Simulation summary

At the r2SCAN+rVV10 level, a surface Ru atom (bonded to 6 Al and 4 Ru, and to Si and Cl of the adsorbate; 0.2 Å above the adsorbate-free surface's top heavy atom) beside reacted SiHCl3 (split into Cl2Si (on Ru), H (on Ru) and Cl (on Al and Ru)) on bare RuAl(110) (coverage 1.00 per nm²) (remark: other products may be lower) shows a d$_{min}$(Ru–Al) of 2.56 Å, a d$_{max}$(Ru–Al) of 2.72 Å, a minimum bond distance r$_{min}$(Ru–Ru) of 2.94 Å, a largest bonded Ru–Ru distance of 3.13 Å, a ruthenium–silicon bond distance to the adsorbate of 2.39 Å and a ruthenium–chlorine bond distance to the adsorbate of 2.47 Å.